First-principles data

crystal; symmetry; method; result; experiment
Ba2Cu2Ga; R-3m, rhombohedral; r2SCAN+rVV10; "width of hyperbolic range 0.00 eV; mean interband ε2 from 800 to 2500 nm 23"; -
Sc4Ni3Rh; Pmmm; r²SCAN; "nearest neighbours (Sc–Ni) 2.71 Å; nearest neighbours (Sc–Rh) 2.74 Å"; -
Ba2ZnF6; Cmce, orthorhombic; HSE; "theoretical least direct gap 7.42 eV; theoretical band gap with spin-orbit coupling 7.42 eV"; -
Ba2InWO6; I4/mmm, tetragonal; r2SCAN+U; bulk modulus 158 GPa; -
tetragonal caesium lead bromide; -; r2SCAN+rVV10; "energy above hull 19 meV/atom; cohesive energy 3.14 eV/atom; density 4.87 g/cm³; formation energy with spin-orbit coupling -1.416 eV/atom"; CsPbBr3 (orthorhombic, Pnma): density = 4.87 g/cm³ (300 K)
RbCuNpSe3; Cmcm, orthorhombic; r2SCAN+rVV10; mean electron mass 4.70 electron masses; -
NiRh3Zn4; P4/mmm, tetragonal; r²SCAN; "mean Bader basin volume (Ni) 12.2 Å³; mean Bader basin volume (Rh) 16.1 Å³; mean Bader basin volume (Zn) 10.6 Å³"; -
SrNiPaS3; Cmcm, orthorhombic; r²SCAN; sizes of spin moments (with spin-orbit coupling, Pa) 0.65 μB; -